Simulation summary

Cr2Pd9Cu [P4/mmm] was studied in r2SCAN meta-GGA, where its Cr 3d electron count per atom (filled states) equals 4.8, its centroid of the occupied Cr 3d PDOS (EF = 0) equals -1.82 eV, its Pd 4d electron count per atom (filled states) equals 9.3, its centroid of the occupied Pd 4d PDOS (EF = 0) equals -2.76 eV, its Cu 3d electron count per atom (filled states) equals 9.8 and its centroid of the occupied Cu 3d PDOS (EF = 0) equals -2.00 eV. BaSc2Bi2 [I4/mmm] was studied in r2SCAN+rVV10, where its Ba 5p electron count per atom (filled states) equals 6.0, its centroid of the occupied Ba 5p PDOS (EF = 0) equals -14.50 eV, its Sc 3d electron count per atom (filled states) equals 1.9, its centroid of the occupied Sc 3d PDOS (EF = 0) equals -1.52 eV, its Bi 6s electron count per atom (filled states) equals 1.7 and its centroid of the occupied Bi 6s PDOS (EF = 0) equals -11.07 eV. Within r2SCAN meta-GGA, Mg3Pd2Ga2 [R-3m] is found to have a Pd 4d electron count per atom (filled states) of 9.4, a centroid of the occupied Pd 4d PDOS (EF = 0) of -3.70 eV, a Ga 4s electron count per atom (filled states) of 1.4, a centroid of the occupied Ga 4s PDOS (EF = 0) of -6.64 eV, a Ga 4p electron count per atom (filled states) of 2.9 and a centroid of the occupied Ga 4p PDOS (EF = 0) of -2.90 eV. Within r2SCAN+U, Li2NpO4 [Pnma] is found to have a Np 6d electron count per atom (filled states) of 1.7, an occupied Np 6d band centre relative to the VBM of -3.18 eV, a Np 5f electron count per atom (filled states) of 3.6, an occupied Np 5f band centre relative to the VBM of -1.23 eV, an O 2p electron count per atom (filled states) of 4.7 and an occupied O 2p band centre relative to the VBM of -2.04 eV. Sr3Ag2Fe2O5S2 [I4/mmm] was studied in r2SCAN meta-GGA, where its Ag 4d electron count per atom (filled states) equals 9.8, its occupied Ag 4d band centre relative to the VBM equals -3.60 eV, its Fe 3d electron count per atom (filled states) equals 5.8, its occupied Fe 3d band centre relative to the VBM equals -4.06 eV, its O 2p electron count per atom (filled states) equals 5.2 and its occupied O 2p band centre relative to the VBM equals -2.96 eV. RbAgYCl6 [C2] was studied in r2SCAN+rVV10, where its Rb 4p electron count per atom (filled states) equals 6.0, its occupied Rb 4p band centre relative to the VBM equals -8.90 eV, its Ag 4d electron count per atom (filled states) equals 9.5, its occupied Ag 4d band centre relative to the VBM equals -3.06 eV, its Y 4d electron count per atom (filled states) equals 1.6 and its Cl 3p electron count per atom (filled states) equals 5.5. Within r2SCAN meta-GGA, BaCa2IrO5 [Immm] is found to have a Ba 5p electron count per atom (filled states) of 5.9, a centroid of the occupied Ba 5p PDOS (EF = 0) of -12.52 eV, an Ir 5d electron count per atom (filled states) of 6.7, a centroid of the occupied Ir 5d PDOS (EF = 0) of -3.84 eV, an O 2p electron count per atom (filled states) of 5.2 and a centroid of the occupied O 2p PDOS (EF = 0) of -3.64 eV. Cs2KCu3P2 [R-3m] was studied in r2SCAN+rVV10, where its Cs 5p electron count per atom (filled states) equals 5.9, its occupied Cs 5p band centre relative to the VBM equals -9.16 eV, its K 3p electron count per atom (filled states) equals 6.0, its occupied K 3p band centre relative to the VBM equals -15.71 eV, its Cu 3d electron count per atom (filled states) equals 9.8 and its occupied Cu 3d band centre relative to the VBM equals -2.03 eV. Ba4Zr3TiO12 [P4/mmm] was studied in r2SCAN meta-GGA, where its O 2p electron count per atom (filled states) equals 5.1 and its occupied O 2p band centre relative to the VBM equals -1.77 eV. Within r2SCAN meta-GGA, RhSbTe [P2_1/c] is found to have a Rh 4d electron count per atom (filled states) of 8.3, a centroid of the occupied Rh 4d PDOS (EF = 0) of -3.08 eV, a Sb 5s electron count per atom (filled states) of 1.7, a centroid of the occupied Sb 5s PDOS (EF = 0) of -9.73 eV, a Sb 5p electron count per atom (filled states) of 3.1 and a centroid of the occupied Sb 5p PDOS (EF = 0) of -3.59 eV. Rb2AsP2 [Fmmm] was studied in r2SCAN+rVV10, where its P 3p electron count per atom (filled states) equals 3.8 and its occupied P 3p band centre relative to the VBM equals -3.37 eV. La2Ru5Si4 [Fmmm] was studied in r2SCAN meta-GGA, where its Si 3p electron count per atom (filled states) equals 2.6 and its centroid of the occupied Si 3p PDOS (EF = 0) equals -3.70 eV. Within r2SCAN meta-GGA, CuAg8In2 [C2/m] is found to have a Cu 3d electron count per atom (filled states) of 9.8, a centroid of the occupied Cu 3d PDOS (EF = 0) of -2.32 eV, an Ag 4d electron count per atom (filled states) of 9.8, a centroid of the occupied Ag 4d PDOS (EF = 0) of -5.01 eV, an In 5s electron count per atom (filled states) of 1.4 and a centroid of the occupied In 5s PDOS (EF = 0) of -5.83 eV. Within r2SCAN+rVV10, HgBiAs [P3m1] is found to have a Hg 5d electron count per atom (filled states) of 9.9, a centroid of the occupied Hg 5d PDOS (EF = 0) of -7.16 eV, a Bi 6s electron count per atom (filled states) of 1.9, a centroid of the occupied Bi 6s PDOS (EF = 0) of -11.16 eV, a Bi 6p electron count per atom (filled states) of 3.0 and a centroid of the occupied Bi 6p PDOS (EF = 0) of -3.52 eV. TiCoIn [P-62m] was studied in r2SCAN meta-GGA, where its Ti 3d electron count per atom (filled states) equals 2.9, its centroid of the occupied Ti 3d PDOS (EF = 0) equals -1.51 eV, its Co 3d electron count per atom (filled states) equals 7.9, its centroid of the occupied Co 3d PDOS (EF = 0) equals -1.70 eV, its In 5s electron count per atom (filled states) equals 1.2 and its centroid of the occupied In 5s PDOS (EF = 0) equals -6.24 eV. Within r2SCAN+rVV10, NiZr2Se6 [C2/m] is found to have a Ni 3d electron count per atom (filled states) of 8.8, a centroid of the occupied Ni 3d PDOS (EF = 0) of -1.65 eV, a Zr 4d electron count per atom (filled states) of 2.8, a Se 4p electron count per atom (filled states) of 4.4 and a centroid of the occupied Se 4p PDOS (EF = 0) of -2.79 eV. Within r2SCAN+rVV10, La8Sb5Se [I-4] is found to have a La 5d electron count per atom (filled states) of 2.2, a centroid of the occupied La 5d PDOS (EF = 0) of -2.06 eV, a La 4f electron count per atom (filled states) of 0.2, a centroid of the occupied La 4f PDOS (EF = 0) of -1.69 eV, a Sb 5s electron count per atom (filled states) of 1.5 and a centroid of the occupied Sb 5s PDOS (EF = 0) of -9.26 eV. Within r2SCAN meta-GGA, La5Sn3 [P6_3/mcm] is found to have a Sn 5p electron count per atom (filled states) of 3.0 and a centroid of the occupied Sn 5p PDOS (EF = 0) of -1.52 eV. Ca2RhPd3Sn4 [P-4m2] was studied in r2SCAN meta-GGA, where its Rh 4d electron count per atom (filled states) equals 8.5, its centroid of the occupied Rh 4d PDOS (EF = 0) equals -2.41 eV, its Pd 4d electron count per atom (filled states) equals 9.4, its centroid of the occupied Pd 4d PDOS (EF = 0) equals -3.48 eV, its Sn 5s electron count per atom (filled states) equals 1.5 and its centroid of the occupied Sn 5s PDOS (EF = 0) equals -7.72 eV. Within r2SCAN+rVV10, C8H10Br2MnN4O2 [C2/c] is found to have a Mn 3d electron count per atom (filled states) of 5.2, an occupied Mn 3d band centre relative to the VBM of -1.96 eV, a C 2p electron count per atom (filled states) of 2.3, an occupied C 2p band centre relative to the VBM of -6.23 eV, an O 2p electron count per atom (filled states) of 5.0 and an occupied O 2p band centre relative to the VBM of -4.55 eV. C12H17MnN3 [P-1] was studied in r2SCAN+rVV10, where its N 2p electron count per atom (filled states) equals 3.5, its occupied N 2p band centre relative to the VBM equals -4.93 eV, its H 1s electron count per atom (filled states) equals 0.7, its occupied H 1s band centre relative to the VBM equals -6.80 eV, its Mn 3d electron count per atom (filled states) equals 5.3 and its occupied Mn 3d band centre relative to the VBM equals -2.42 eV. Within r2SCAN+rVV10, Cs2Li2PaSe4 [C2/m] is found to have a Cs 5p electron count per atom (filled states) of 6.0, an occupied Cs 5p band centre relative to the VBM of -9.54 eV, a Pa 6d electron count per atom (filled states) of 2.4, a Pa 5f electron count per atom (filled states) of 1.8, an occupied Pa 5f band centre relative to the VBM of -0.99 eV and a Se 4p electron count per atom (filled states) of 4.9. Within r2SCAN meta-GGA, Ir3PtGa4 [P4/mmm] is found to have an Ir 5d electron count per atom (filled states) of 8.1, a centroid of the occupied Ir 5d PDOS (EF = 0) of -3.26 eV, a Pt 5d electron count per atom (filled states) of 9.0, a centroid of the occupied Pt 5d PDOS (EF = 0) of -4.03 eV, a Ga 4s electron count per atom (filled states) of 1.0 and a centroid of the occupied Ga 4s PDOS (EF = 0) of -8.39 eV. Within r2SCAN meta-GGA, Sc3Rh2PdGa3 [P-62m] is found to have a Ga 4s electron count per atom (filled states) of 1.2, a centroid of the occupied Ga 4s PDOS (EF = 0) of -6.66 eV, a Ga 4p electron count per atom (filled states) of 2.3 and a centroid of the occupied Ga 4p PDOS (EF = 0) of -2.81 eV.